Compound	System	Theory	Remark	Result
a-SiOₓ (x = 1.5, Si44O66 model)	one He atom, at one cell's bottleneck, in a ring of 7 Si and 5 O atoms, centred 2.28 Å from the nearest atom of the undisturbed glass, closest contact He to O 2.38 Å	PBE0-D3(BJ) on r2SCAN+rVV10 geometries	not checked against measurements; the glass is a bond-switching model	bottleneck energy of the easiest permeation path through the glass, relative to the permeant in vacuum 0.18 eV; activation energy for diffusion, from the most stable site to the top of the easiest path through the glass 0.23 eV
amorphous phase of Zr2Al2O7	one triplet O2 molecule, at one cell's bottleneck, in a ring of 4 Al, 3 Zr and 7 O atoms, centred 1.49 Å from the nearest atom of the undisturbed glass, closest contact O to Al 2.04 Å	PBE0-D3(BJ) on r2SCAN+rVV10 geometries	not checked against measurements; a learned potential made the glass; bonds of the glass change; the search can miss sites where the gas takes an electron or reacts; for the intact gas, which may also react with the glass; the gas is partly an ion, which semilocal DFT favours; a lower path may be missing	bottleneck energy of the easiest permeation path through the glass, relative to the permeant in vacuum 4.61 eV; activation energy for diffusion, from the most stable site to the top of the easiest path through the glass 3.63 eV
amorphous phase of TiSi2O6	one HCl molecule, at one cell's bottleneck, in a ring of 1 Ti, 7 Si and 8 O atoms, centred 1.76 Å from the nearest atom of the undisturbed glass, closest contact H to O 1.69 Å	PBE0-D3(BJ) on r2SCAN+rVV10 geometries	not checked against measurements; a learned potential made the glass; bonds of the glass change; for the intact gas, which may also react with the glass; counted from a lower form of the glass	bottleneck energy of the easiest permeation path through the glass, relative to the permeant in vacuum 2.29 eV; activation energy for diffusion, from the most stable site to the top of the easiest path through the glass 2.50 eV
amorphous phase of GeSe2	one NH3 molecule	rev-vdW-DF2 on r2SCAN+rVV10 geometries	not checked against measurements; a learned potential made the glass; in some cells a lower path may be missing, or the top is approximate, as no saddle converged, or one of the path's saddles is unconfirmed, so the barrier may be too low	median percolation barrier for permeation through 5 glass cells, each measured from the free gas 0.22 eV
amorphous phase of Y2Si2O7	one He atom	r2SCAN+rVV10	not checked against measurements; a learned potential made the glass	median percolation barrier for permeation through 5 glass cells, each measured from the free gas 1.22 eV; permeation barrier height ΔE‡ + ΔZPE (highest point of the easiest path through the glass minus the free gas, median of 5 cells) 1.30 eV; migration barrier from the lowest-energy site to the highest saddle point on the most favorable path through the glass, median across 5 simulation cells 1.18 eV; migration energy E_m including zero-point energy (highest point of the easiest path across the glass, relative to the most stable site, 5-cell median) 1.22 eV
amorphous SiOₓ with x = 1.75 (modelled as Si40O70)	one NH3 molecule	r2SCAN on r2SCAN+rVV10 geometries	not checked against measurements; the glass is a bond-switching model; in some cells a lower path may be missing	median percolation barrier for permeation through 5 glass cells, each measured from the free gas 0.66 eV; migration barrier from the lowest-energy site to the highest saddle point on the most favorable path through the glass, median across 5 simulation cells 1.10 eV
hydrogenated amorphous silicon carbon nitride (SiCN:H) with 21 at.% H (model composition Si46N32C26H28)	one Ne atom, at one cell's bottleneck, in a ring of 10 Si, 7 C and 3 N atoms, centred 1.83 Å from the nearest atom of the undisturbed glass, closest contact Ne to H 1.97 Å	r2SCAN on r2SCAN+rVV10 geometries	not checked against measurements; the glass is a bond-switching model	bottleneck energy of the easiest permeation path through the glass, relative to the permeant in vacuum 0.33 eV; activation energy for diffusion, from the most stable site to the top of the easiest path through the glass 0.38 eV
amorphous phase of MgSiO3	one He atom, at one cell's bottleneck, in a ring of 3 Mg, 3 Si and 6 O atoms, centred 1.73 Å from the nearest atom of the undisturbed glass, closest contact He to Mg 1.93 Å	r2SCAN on r2SCAN+rVV10 geometries	not checked against measurements; a learned potential made the glass	bottleneck energy of the easiest permeation path through the glass, relative to the permeant in vacuum 1.17 eV; activation energy for diffusion, from the most stable site to the top of the easiest path through the glass 1.15 eV
amorphous phase of As2Se3	one H2O molecule	r2SCAN on r2SCAN+rVV10 geometries	not checked against measurements; a learned potential made the glass; in some cells one of the path's saddles is unconfirmed, so the barrier may be too low, or a lower path may be missing	median percolation barrier for permeation through 5 glass cells, each measured from the free gas 0.44 eV; migration barrier from the lowest-energy site to the highest saddle point on the most favorable path through the glass, median across 5 simulation cells 0.83 eV
amorphous Hf2Si2O5N2	one Ar atom, at one cell's bottleneck, centred 1.04 Å from the nearest atom of the undisturbed glass, closest contact Ar to O 2.51 Å	PBE0-D3(BJ) on r2SCAN+rVV10 geometries	not checked against measurements; a learned potential made the glass; bonds of the glass change; what the saddle joins is unconfirmed; the top is approximate, as no saddle converged	bottleneck energy of the easiest permeation path through the glass, relative to the permeant in vacuum 4.59 eV; activation energy for diffusion, from the most stable site to the top of the easiest path through the glass 4.89 eV
amorphous phase of Ta3N5	one He atom, at one cell's bottleneck, in a ring of 5 Ta and 5 N atoms, centred 1.65 Å from the nearest atom of the undisturbed glass, closest contact He to Ta 2.02 Å	rev-vdW-DF2 on r2SCAN+rVV10 geometries	not checked against measurements; a learned potential made the glass; bonds of the glass change	bottleneck energy of the easiest permeation path through the glass, relative to the permeant in vacuum 1.88 eV; activation energy for diffusion, from the most stable site to the top of the easiest path through the glass 1.73 eV
amorphous ZnSnO3	one Ne atom, at one cell's bottleneck, centred 1.04 Å from the nearest atom of the undisturbed glass, closest contact Ne to Zn 2.11 Å	PBE0-D3(BJ) on r2SCAN+rVV10 geometries	not checked against measurements; a learned potential made the glass; bonds of the glass change; the gas only turns or shifts at the saddle	bottleneck energy of the easiest permeation path through the glass, relative to the permeant in vacuum 2.16 eV; activation energy for diffusion, from the most stable site to the top of the easiest path through the glass 1.50 eV